r2SCAN gives a Ga atom (bonded to 5 O; 3.50 Å from the defect) at interstitial H (charge -1; as H on metal; nearest metals Ga at 1.6 Å, In at 2.0 Å, In at 3.3 Å, Ga at 3.4 Å and Ga at 3.5 Å) in amorphous In-Ga-O with In:Ga = 1:5 (remark: not checked against measurements; a learned potential made the glass; usually not the lowest form at this charge; without the cell's charged background, about 0.2 eV higher per unit of positive charge; with the core hole its sign may differ) an initial-state Ga 1s binding-energy shift (relative to its element's mean in the defect-free film) of -0.36 eV and an initial-state Ga 1s binding-energy shift (relative to the same atom without the defect) of 0.08 eV.